DFT results

According to BEEF-vdW on rev-vdW-DF2 geometries, an ordered monolayer of the carboxylic acid C7H6O2 (R-COOH → RCOO* + ½ H2, R = phenyl) on clean Cu(100) single-crystal surface (remark: this kind of calculation missed its lab check) has a packing density with the lowest energy per molecule (out of 3.94, 4.51 and 5.26) of 4.51 molecules/nm². At the optB88-vdW on rev-vdW-DF2 geometries level, an ordered monolayer of the carboxylic acid C11H5F17O2 (R-COOH → RCOO* + H*, R = 1H,1H,2H,2H-perfluorodecyl, H* on a surface anion) on pristine Cu<sub>2</sub>O(111) (remark: this kind of calculation missed its lab check; a non-stoichiometric surface may be more stable; at one density or more, includes a rearrangement of the surface; at one density or more, protons moved, so the layer isn't quite the equation's product; at one density or more, the reference surface relaxed to a lower form) shows a packing density with the lowest energy per molecule (out of 1.61, 2.15 and 3.23) of 3.23 molecules/nm². At the optB88-vdW on rev-vdW-DF2 geometries level, an ordered monolayer of the phosphonic acid C6H6F9O3P (R-PO(OH)2 → RPO3H* + H*, R = 1H,1H,2H,2H-perfluorohexyl, H* on a surface anion) on clean (-111) surface of monoclinic HfO<sub>2</sub> (remark: this kind of calculation missed its lab check; at one density or more, protons moved, so the layer isn't quite the equation's product) shows a packing density with the lowest energy per molecule (out of 2.29 and 3.44) of 2.29 molecules/nm². At the BEEF-vdW on rev-vdW-DF2 geometries level, an ordered monolayer of the thiol C11H22S (R-SH → RS* + ½ H2, R = undec-10-enyl) on clean Ru(0001) single-crystal surface (remark: this kind of calculation missed its lab check) shows a packing density with the lowest energy per molecule (out of 3.97, 4.54 and 5.29) of 5.29 molecules/nm². At the optB88-vdW on rev-vdW-DF2 geometries level, an ordered monolayer of the amine C6H7N (R-NH2 → RNH2*, R = phenyl) on clean W(110) single-crystal surface (remark: this kind of calculation missed its lab check) shows a packing density with the lowest energy per molecule (out of 3.54, 4.04 and 4.72) of 3.54 molecules/nm². According to optB88-vdW on rev-vdW-DF2 geometries, an ordered monolayer of the carboxylic acid C5H10O2 (R-COOH → RCOO* + H*, R = butyl, H* on a surface anion) on adsorbate-free α-Al<sub>2</sub>O<sub>3</sub>(0001) (remark: this kind of calculation missed its lab check; at one density or more, a surface atom has sunk, which raises the work function, and another form may be as low) has a packing density with the lowest energy per molecule (out of 2.56, 3.41 and 5.11) of 2.56 molecules/nm².